According to DFT (LDA), Ba₂As [#62] has a N(E) within ~0.4 eV of E_F of 0.832 states/eV per atom.
At the rVV10 level, a sheet of Hf₃Zr₂Se₁₀ [#12] (2 layers) shows a CBM depth below vacuum of 5.21 eV.
According to hybrid DFT (HSE06), a sheet of CoFCl [#11] (2 layers) has an electron band mass of 7.45 m_0.
At the SevenNet-0 (machine-learned potential) level, YNb₂O₆ [#12] shows a K_0 of 103 GPa.
At the HISS level, a Rb₅Au₃O₂(100) slab [#55] (7.3 Å film) shows a CBM depth below vacuum of 1.58 eV.
At the hybrid DFT (HSE06) level, a Mg₂Sc₃Cu(110) slab [#123] (6.9 Å film) (remark: doubtful: it includes the strain energy of another functional's geometry) shows a specific surface energy of 1.20 J/m^2.
According to MS-PBEl, SrNiAl2 [R3m] has a N(E) within ~0.4 eV of E_F of 0.561 states/eV per atom.
According to DFT (r2SCAN), selenium on the niobium site in M-YNbO₄ (1 in 4) has a net spin magnetisation per cell of 1 μ_B and a largest atomic spin magnetic moment of 0.272 μ_B.
At the r2SCAN+SOC level, a neutral La vacancy in La2Rh3Ge [R-3m] (24-atom cell) shows a N(E) within ~0.4 eV of E_F of 0.495 states/eV per atom.
At the r2SCAN+D3(BJ) level, antimony on the tellurium site in Hf₃S₃Se₂Te [#156] (1 in 4) shows a lattice constant a of 3.704 Å, a c lattice constant of 18.56 Å, a mean distance between the dopant and its 3 nearest neighbours of 2.946 Å and a change in average atomic volume of -0.434 %.
According to DFT-PBEsol, bismuth on the germanium site (site 2 of 3) in Nb₂W₂Ge₃Si₅ [#25] (1 in 6) has a ΔE_sub of 2.43 eV.
According to BEEF-vdW, CaPd6In6 [C2/m] has a N(E) within ~0.4 eV of E_F of 0.473 states/eV per atom.
At the DFT (r2SCAN) level, Sc substituting for Ti in B2 TiCo [Pm-3m] (1 in 16) shows a lattice constant a of 2.998 Å, a mean distance between the dopant and its 8 nearest neighbours of 2.658 Å and a change in average atomic volume of 1.029 %.
According to MACE-MPA-0 (machine-learned potential), CaCuAs [#189] has a K_0 of 64 GPa.
At the DFT (r2SCAN) level, silicon on the arsenic site in LaRhAsO [#129] (1 in 8) shows a N(E) within ~0.4 eV of E_F of 0.400 states/eV per atom.
According to PBEsol+SOC, Gd₃YO₆ [#148] (remark: doubtful) has a largest atomic spin magnetic moment of 6.739 μ_B and a magnitude of the largest atomic orbital magnetic moment of 0.016 μ_B.
According to DFT (r2SCAN), In₂GaAlP₄ [#7] has a lattice constant a of 6.979 Å, a cell length b of 8.037 Å and a c lattice constant of 6.956 Å.
At the DFT (r2SCAN) level, a Ga₃NAsSb(010) slab [#44] (9.8 Å film) shows a N(E) within ~0.2 eV of E_F of 0.172 states/eV per atom.
According to DFT-PBEsol, AgAu₃Al₄S₂Te₆ [#1] (remark: doubtful: the cell and its end members may not have kept one structure) has an energy relative to the composition-weighted average of Ag₂Al₂STe₃ and Au₂Al₂STe₃ in their P1 forms of 9.249 meV per atom.
At the DFT-PBEsol level, a NbMnIrAl(110) slab [#216] (8.6 Å film) shows a N(E) within ~0.2 eV of E_F of 0.717 states/eV per atom, a spin polarization around the Fermi energy of -11.41 % and a largest atomic spin magnetic moment of 3.205 μ_B.
According to DFT-PBEsol, the (0001) surface of Sr2PtSn6 [P-3m1] (12.0 Å film) (remark: doubtful: the cells may differ in a second way, such as a distortion that only some of them made, so their differences needn't come from the stated change) has a N(E) within ~0.2 eV of E_F of 0.588 states/eV per atom.
According to MS1, sulfur on the nitrogen site in Ti₄InGeN₂ [#187] (1 in 8) (remark: doubtful: it includes the strain energy of another functional's geometry) has a ΔE_sub of 2.39 eV.
At the MACE-MPA-0 (machine-learned potential) level, a neutral Zn-on-Al antisite in ZnAl [P4/nmm] (32-atom cell, Zn-rich) shows a formation enthalpy of 0.12 eV.
At the DFT (r2SCAN) level, neutral antisite titanium on the cobalt sublattice in Ti₇Co₃ [#186] (40-atom cell, Ti-rich) shows a formation enthalpy of 0.99 eV.
According to DFT-PBEsol, selenium on the nitrogen site (site 2 of 3) in SrZnC₂N₄ [#11] (1 in 16) has a net spin magnetisation per cell of 1 μ_B and a largest atomic spin magnetic moment of 0.175 μ_B.
At the DFT (LDA) level, LaRuNiAs₂ [#129] (remark: doubtful: it includes the strain energy of another functional's geometry) shows a formation energy per atom of -0.87 eV per atom.
At the hybrid DFT (HSE06) level, a Cs₃K₂AuAs₂(112̄0) slab [#166] (14.9 Å film) shows a CBM depth below vacuum of 1.69 eV.
According to DFT-PBEsol, CsRbRuCl₄Br₂ [#119] has an average volume per atom of 29.0 Å³/atom.
At the r2SCAN+SOC level, neutral antisite tantalum on the hafnium sublattice (site 6 of 7) in Hf₇TaC₆N₂ [#8] (48-atom cell) shows a N(E) within ~0.4 eV of E_F of 0.209 states/eV per atom.
According to vdW-DF-C09, a Sn₃O₄(100) slab [#55] (10.9 Å film) (remark: doubtful: it includes the strain energy of another functional's geometry) has a specific surface energy of 0.48 J/m^2.
According to PET-OMat-S (machine-learned potential), AlGa₃PAs₂Sb [#1] has a Hill-averaged shear modulus G_H of 38.08 GPa, an E_VRH of 94.18 GPa, an ω_max(Γ) of the simulation cell of 380.4 cm^-1, an energy relative to the composition-weighted average of Ga₄PAs₂Sb and Al₄PAs₂Sb in their I4̄ forms of 0.601 meV per atom, a Poisson's ratio (Voigt–Reuss–Hill average) of 0.236 and a calculated Vickers hardness (empirical relation) of 5.751 GPa.
At the DFT-PBEsol level, titanium on the aluminum site in beta1-Cu₃Al (1 in 8) (remark: doubtful) shows a ΔE_sub of 0.97 eV.